The (010) facet of double perovskite La₂NiRuO₆ (11.3 Å thin film) was studied in r²SCAN+rVV10, where its calculated E_gap equals 0.40 eV.
A neutral vacant O site (VO) (site 4 of 5) in Sc₂AlNbO₇ (scandium aluminum niobium oxide) (Cm) (vs. pure elements, 33 atoms/cell) was studied in hybrid DFT (HSE06), where its formation energy E_f equals 6.07 eV.